Computed values

harmonic transition-state theory on r2SCAN+rVV10//rev-vdW-DF2 run on the reaction Si2H6* → 2 SiH3* on Mo(110) precovered with 5.3 Cl per nm², 1.12 nm² cell (remark: the same calculation in rev-vdW-DF2 missed its lab check on clean surfaces' barriers; an adsorbate has partly split; it may split as it lands; the layer rearranges into a higher form than its reference, and a lower one may exist) finished: base-10 logarithm of the forward reaction rate constant in s⁻¹ at 200 °C = 7.4, base-10 logarithm of the forward reaction rate constant in s⁻¹ at 300 °C = 8.4, base-10 logarithm of the forward reaction rate constant in s⁻¹ at 400 °C = 9.1
harmonic transition-state theory on optB88-vdW//rev-vdW-DF2 run on reaction [CH3][N]1[Si]2[N]([CH3])[C]12[CH3]* → cyclo[C(CH3)(NCH3)N(CH3)Si]* on Ru(10-11) (remark: the same calculation in rev-vdW-DF2 missed its lab check on barriers; a bond is so stretched that an adsorbate may be little more than its pieces; further bonds break past the saddle) finished: base-10 logarithm of the forward reaction rate constant in s⁻¹ at 200 °C = 13.0, base-10 logarithm of the forward reaction rate constant in s⁻¹ at 300 °C = 13.1, base-10 logarithm of the forward reaction rate constant in s⁻¹ at 400 °C = 13.1